When monoclinic LaVO3 [C2/m] is calculated with r²SCAN, the average nearest-neighbor distance at the 6-coordinate V site is 1.993 Å.
When monoclinic Rh3VAs4 [Pm] is calculated with r²SCAN, the average nearest-neighbor distance at the 6-coordinate V site is 2.542 Å.